Simulation summary

Compound; Symmetry; System; Method; Remark; net magnetization [μB/atom]
Pt₃Ir₄Fe₂; #12; constrained to the Fe₂Ir₄Ni₃ lattice; HISS; -; 0.9
Al₂FeTi₄O; #164; -; GAM; doubtful: it relaxed to a cell whose proportions differ from the given one's by over 8%; 0.3
FeCl4; I-42m; -; DFT-r2SCAN; -; 0.8
La₂SmO₄Cl; #123; -; DFT-r2SCAN; -; 0.6
FeCu7; I4/mmm; on the lattice of FePd7; HSEsol; -; 0.4
SnCo₂Pt₅; #139; -; DFT (LDA); -; 0.6
Rh₂CrCa; #123; pressurized to 6 GPa; PBEsol+SOC; -; 0.5
V₄O₉; #62; uniaxial [010] strain of +1%; DFT-HSE06; -; 0.2